First-principles data

We ran CCSD(T)//ωB97X-D3(BJ) on the reaction InHBr(g) → InH(g) + Br(g) (remark: not checked against measurements) and found that its energy required to break the bond at T = 0 K is 2.11 eV.

We ran CCSD(T)//PBE0-D3(BJ) on the gas-phase reaction SiMe3Et → SiMe3 + Et and found that its bond dissociation energy at 298 K (as an enthalpy) is 368.3 kJ mol⁻¹.

When an O atom (bonded to 1 In, 2 Ga and 1 Zn; 2.75 Å from the defect) at interstitial H (charge -1; as H on metal; nearest metals Ga at 1.6 Å, In at 2.7 Å, Zn at 2.8 Å, In at 3.1 Å and Ga at 3.5 Å) in amorphous In-Ga-Zn oxide (In:Ga:Zn = 2:2:1) is calculated with r²SCAN (remark: such values missed their lab check; a learned potential made the glass; usually not the lowest form at this charge; includes a lasting rearrangement of the glass; the sign means little, as η is near 1), the ¹⁷O quadrupole coupling C_Q (eQV_zz/h) is -1.99 MHz and the quadrupolar asymmetry parameter η$_{Q}$ is 0.97.

We ran r2SCAN+rVV10//rev-vdW-DF2 on CH$_{3}$C(NH)NH$_{2}$* → CH$_{3}$C(N)NH$_{2}$* + H* on Al/Co-terminated CoAl(110) (remark: not checked against measurements; the slab's lower magnetic state isn't used) and found that its energy of reaction with all species adsorbed separately is -0.82 eV.

We ran LDA on (In, Nb)-codoped t-HfO$_{2}$ (P42/nmc) with dopants on 6.25% and 6.25% of cation sites, respectively (stress-free, one quasi-random Hf28In2Nb2O64 cell) (remark: the same calculation in r2SCAN+rVV10 missed its lab check; the tetragonal cell is distorted, and is tetragonal only on average) and found that its mean static dielectric constant at fixed strain is 36.0, its smallest principal value of ε$_{r}$^S (static) is 19.2, its middle eigenvalue of the static dielectric tensor at fixed strain is 41.6 and its largest principal low-frequency dielectric constant, clamped (fixed strain) is 47.1.

We ran PBEsol ΔSCF on r2SCAN+rVV10 geometries on a Ti atom (bonded to 4 N) of gaseous tetrakis(dimethylamido)titanium (Ti(NMe2)4) (isolated molecule) (remark: less sure for a transition metal in a compound) and found that its Ti 2p3/2 core-level shift with respect to Ti bound to 4 Cl atoms in gaseous TiCl$_{4}$ is -4.25 eV.

When an O vacancy with 2 Al in place of Hf and Zr beside it near the interface of orthorhombic Hf0.5Zr0.5O2(100) on amorphous SiO2 (0.3 Å into the orthorhombic Hf0.5Zr0.5O2 from interface 1) is calculated with HISS (remark: one site in one model; the same calculation in HSE06 missed its lab check), the trap level E$_{t}$(+2/0) referenced to E$_{V}$ of orthorhombic Hf$_{0.5}$Zr$_{0.5}$O$_{2}$ is 2.09 eV and the trap level E$_{t}$(0/-2) referenced to E$_{V}$ of orthorhombic Hf$_{0.5}$Zr$_{0.5}$O$_{2}$ is 5.32 eV.

We ran r2SCAN+rVV10 on the reaction SiHCl3(g) → SiCl3* + H* (dissociative adsorption) at two neighbouring atoms of a step's edge (bare Si and bare Si) on stepped 4H-SiC(000-1) surface with bilayer steps, H-terminated except at the reaction site (2.62 nm² cell) (remark: a structure isn't fully relaxed; its electronic state is in doubt) and found that its TS distance between the two Si atoms that become bonded is 4.70 Å, its d(H–Si) at the TS (bond formed) is 2.03 Å, its TS bond length of the Si–H bond that is cleaved is 1.60 Å and its lower bound on the imaginary mode frequency at the first-order saddle point is 211 1/cm.

We ran r2SCAN+rVV10 on the reaction SiMe2(tBu)(NMe2) → SiMe2(tBu)* + NMe2* (with further changes of bonds; SiMe2(tBu)(NMe2) = (tert-butyl)(dimethylamino)dimethylsilane) on a-HfO$_{2}$ with a surface OH coverage of 6.7 per nm² (1.19 nm² cell) (remark: not checked against measurements; one patch of a glass that a learned potential made; other bonds change too) and found that its ΔE, separated reactants → adsorbed products is -2.36 eV.

When a free-standing (001) film of 5 cation layers cut from polar orthorhombic (Pca21) ZrO2 (polar axis c, bare, faces named by its polarization as cut) is calculated with r2SCAN+rVV10 (remark: not checked against measurements; the film left that phase as it relaxed, and what it became depends on the search), the effective coordination number CN_eff for cation plane 1, starting from the surface with positive polarization charge is 4.8, the effective coordination number CN_eff for cation plane 2, starting from the surface with positive polarization charge is 6.2, the effective coordination number CN_eff for cation plane 3, starting from the surface with positive polarization charge is 6.6, the effective coordination number CN_eff for cation plane 4, starting from the surface with positive polarization charge is 6.6 and the effective coordination number CN_eff for cation plane 5, starting from the surface with positive polarization charge is 4.9.

We ran CCSD(T)//ωB97X-D3(BJ) on the gas-phase dissociative electron attachment e⁻ + AlH2(OSiH3) → AlH(OSiH3)⁻ + H (remark: not checked against measurements) and found that its thermochemical reaction threshold ΔE(0 K) is 2.23 eV.

We ran PBEsol (partly with r2SCAN force constants) + T-matrix and Boltzmann transport on Zn on a lattice site in diamond-cubic Ge (space group Fd-3m, cubic) (charge -2, no free-carrier scattering, 1e20 defects/cm³) (remark: the same calculation in r2SCAN missed its lab check on dopants that give free carriers; the host's gap nearly or wholly closes in this functional; sensitive to a small gap between the defect's levels) and found that its κ$_{ph}$ at 300 K for a 20 nm phonon-boundary scattering length is 6.26 W/(m·K), its κ$_{ph}$ at 300 K for a 100 nm phonon-boundary scattering length is 12.2 W/(m·K) and its κ$_{ph}$ at 300 K for a 1000 nm phonon-boundary scattering length is 21.6 W/(m·K).

We ran CCSD(T)//ωB97X-D3(BJ) on the gas-phase dissociative electron attachment e⁻ + MoHCl3 → MoHCl2⁻ + Cl (remark: not checked against measurements) and found that its thermochemical reaction threshold ΔE(0 K) is 1.39 eV.

We ran PBE0-D3(BJ) on the gas-phase reaction ReBr(CO)5 → Re(CO)5 + Br and found that its interatomic distance from rhenium to the bromine atom of the leaving ligand in the reactant is 2.607 Å, its summed Wiberg-Mayer bond order to the departing ligand is 0.41, its relaxed force constant of the bond that breaks is 156 N/m, its total Bader charge of the departing ligand in the reactant complex is -0.55 e and its D$_{e}$ to unrelaxed fragments is 323 kJ mol⁻¹.

When the band of the rock of BH2 bonded to Ge and Si (mixed with the twist of BH2 bonded to Ge and Si; one mode per cell) at the reacting site after the step B2H6(g) → BH3* + BH3(g) (at the two atoms of one dimer (bare Si and bare Ge)) on otherwise H-covered Si(001)-2×1 (2.4 nm² cell) is calculated with rev-vdW-DF2 (remark: not checked against measurements; the product may have lower forms), the per-cell infrared absorption intensity for light polarized normal to the surface is 0.0 km/mol.

When a surface Ni atom (bonded to 6 Al and 3 Ni, and to C of the adsorbate; level with the adsorbate-free surface's top heavy atom) beside intact adsorbed acetone on clean (110) surface of NiAl (coverage 1.08 per nm²) is calculated with PBEsol ΔSCF on r2SCAN+rVV10 geometries (remark: its lab check passed, but had no case like this), the Ni 2p3/2 binding energy (referenced to the Fermi level, calibrated to one measured line) is 852.86 eV and the Ni 2p3/2 binding energy shift relative to the substrate peak is -0.01 eV.

We ran transition-state theory on r2SCAN+rVV10 on the reaction Ru(chd)(CO)3 → Ru(chd)(CO)2* + CO (Ru(chd)(CO)3 = tricarbonyl(1,3-cyclohexadiene)ruthenium) at a full inhibitor layer of bis(dimethylamino)dimethylsilane (bound by SiMe2(NMe2)2 + H* → SiC4H12N* + C2H7N; 2.1 per nm²), less one molecule per cell, on a-SiO$_{2}$ with a surface OH coverage of 4.1 per nm² (1.45 nm² cell, gas at 10 Pa) (remark: not checked against measurements; one patch of a glass that a learned potential made; the reference layer relaxed to a lower form; the slab has a lower form; with estimated vibrations) and found that its log₁₀ of the net reaction rate per surface site (s⁻¹) at 150 °C, side reactions ignored is -12.0, its log₁₀ of the net reaction rate per surface site (s⁻¹) at 250 °C, side reactions ignored is -9.7 and its log₁₀ of the net reaction rate per surface site (s⁻¹) at 350 °C, side reactions ignored is -8.1.

We ran r2SCAN+rVV10 on a single Au adatom on suspended graphene containing a divacancy with its 4 edge atoms alternately replaced by N and O (where it lands) (remark: this method missed its lab check) and found that its distance of the atom from the monolayer mid-plane is 2.33 Å.

We ran HSE06 ΔSCF on r2SCAN+rVV10 geometries on a surface N atom (bonded to H and Al, and to Al of the adsorbate; accepting an H bond from N; 0.2 Å below the adsorbate-free surface's top heavy atom) beside the adsorbed product of the step N-H* + N-AlMe2* → (N)2AlMe* + CH4 (earlier: AlMe3 monomer binds at N-H and loses Me as CH4) on AlN(10-10), with one NH2 on each top Al and one H on each top N (coverage 1.08 per nm²) (remark: its lab check passed, but had no case like this; the product may have lower forms) and found that its N 1s XPS peak position on a binding-energy scale zeroed at the adsorbate-free surface's vacuum level and calibrated with one measured line is 400.78 eV and its N 1s binding energy shift relative to the substrate peak is -0.16 eV.

We ran HSE on an interstitial S atom inside a free-standing 2H-WS$_{2}$ monolayer at +4% biaxial strain (remark: the same atoms are lower as another defect; not checked against measurements) and found that its binding energy of the free neutral atom to the sheet (positive if bound) is -1.97 eV.

When a pseudomorphic Re film on Pt(111) is calculated with rev-vdW-DF2 (remark: the same calculation in r2SCAN+rVV10 missed its lab check on wetting), the energy change per atom on transferring metal from its unstrained bulk to monolayer 1 (negative when it wets) is 0.57 eV, the incremental formation energy per atom of layer 2 vs. unstrained bulk metal is -0.40 eV, the incremental formation energy per atom of layer 3 vs. unstrained bulk metal is 0.10 eV, the change in surface free energy from the first ML at 0 K, with the metal chemical potential set to the bulk metal is 1.35 J/m2, the −E$_{ads}$ per atom for the first monolayer, relative to free atoms (positive = bound) is 7.51 eV and the overlayer-to-subsurface energy difference per atom, E$_{sub}$ − E$_{surf}$, for the first ML capped by one substrate layer is -0.89 eV.

When the reaction 3/2 Co(s) + O2(g) → 1/2 Co3O4(s) is calculated with optB88-vdW//rev-vdW-DF2 (remark: not checked against measurements), the electronic energy of reaction is -4.46 eV, the Gibbs free energy of reaction at 200 °C and 1 bar partial pressure of each gas is -3.46 eV, the Gibbs free energy of reaction at 300 °C and 1 bar partial pressure of each gas is -3.26 eV and the Gibbs free energy of reaction at 400 °C and 1 bar partial pressure of each gas is -3.07 eV.

When Cu$_{2}$Sn$_{2}$Y (space group P4/nmm, tetragonal) (r2SCAN structure) is calculated with r2SCAN+SOC + Boltzmann transport with a constant mean free path (remark: not checked against measurements), the orbital MR (B ⊥ I, Bλ = 100 T nm, three-axis average) is 4.1 %, the orbital MR (B ⊥ I, Bλ = 1000 T nm, three-axis average) is 71 %, the orbital Δρ$_{∥}$/ρ$_{0}$ averaged over three axes at Bℓ = 100 T·nm is 2.4 % and the orbital Δρ$_{∥}$/ρ$_{0}$ averaged over three axes at Bℓ = 1000 T·nm is 31 %.

When the intermediate in the aqueous cleavage of the Si-C bond of Si(CH2SiH3)F2-CH2SiH3 (a cluster model of SiC or SiCO) by F⁻ (3 further explicit waters, etchant at 1 mol/L, associative path; at this point: adduct) is calculated with ωB97M-V/SMD//B3LYP-D4, the Wiberg bond index of the Si–C bond to the leaving group is 0.78, the intrinsic atomic orbital (IAO) charge on the Si center is 1.78 e and the leaving-carbon IAO charge is -1.10 e.